DFT results

Crystal & Case & Method & Remark & Activation barrier (from the adsorbed state) [eV] & Transition-state energy (relative to the separated reactants) [eV] & Reaction energy (from the separated reactants to the adsorbed products) [eV] & Reaction energy (from the separated reactants to the separated products) [eV] & Desorption energy of the gaseous product [eV] \\
\hline
amorphous Si3N4 at coverages of 4.3 NH2/nm² and 4.3 NH/nm² after conversion of one N-H* site to N-WCl4* by WCl5 with release of HCl & reaction WCl4* + H2 → WHCl3* + HCl, 1.16 nm² cell & r²SCAN+rVV10 & not checked against measurements; its edge-sharing tetrahedra may be unusually reactive; one patch of a glass that a learned potential made; the slab has a lower form & 1.22 & 1.14 & 0.76 & 1.23 & 0.47 \\